When NbCu3 (I4/mmm) is calculated with PET-OMAD-S (machine-learned potential), the lowest optical phonon at the zone centre (negative if imaginary) is 166.5 cm⁻¹.

We ran HSE06 on Sc2InAlC (P4/mmm) and found that its computed band gap is 0.0 eV.

We ran PET-OMAD-S (machine-learned potential) on Be3S2Se2Zn (R3m) (-4.5% biaxial strain in the (0001) plane) and found that its volume is 16 Å³ per atom.

We ran optB86b-vdW on Cd4PbS4Se (R3m) (remark: doubtful: it includes the strain energy of another functional's geometry) and found that its energy of formation is -0.6 eV per atom.

We ran r²SCAN on Mg4RhPd (P4/mmm) and found that its volume is 17 Å³ per atom.

We ran CHGNet 0.3.0 (machine-learned potential) on GeN2Na2 (I4/mmm) (-0.75% biaxial strain in the (100) plane) and found that its lowest optical phonon at the zone centre (negative if imaginary) is -181.0 cm⁻¹.

We ran SevenNet-0 (machine-learned potential) on Au2RhRu (I-4m2) (remark: without LO-TO splitting) and found that its top optical phonon is 149 cm⁻¹.

We ran HSE06 on Ga2TaV (Amm2) (+1.6% biaxial strain in the (001) plane, other dimensions held) and found that its lowest optical phonon at the zone centre (negative if imaginary) is 40.95 cm⁻¹.

When ordered PbSe0.25Te0.75 (P4/mmm) (+1.5% biaxial strain in the (110) plane) is calculated with r²SCAN, the energy relative to the unstrained cell is 5.416 meV/atom and the mean in-plane stress, positive in tension is 1.648 GPa.

We ran r²SCAN on Cu4MgY (F-43m) and found that its density of states within about 0.2 eV of the Fermi level is 0.416 states/eV per atom.

When AgAlAu2 (P6_3/mmc) is calculated with HSE06, the bulk modulus is 114 GPa.

When Bi3O2S3 (I4/mmm) (+2.4% biaxial strain in the (001) plane) is calculated with PET-OMat-S+D3(BJ) (machine-learned potential) (remark: without LO-TO splitting), the top optical phonon is 514 cm⁻¹.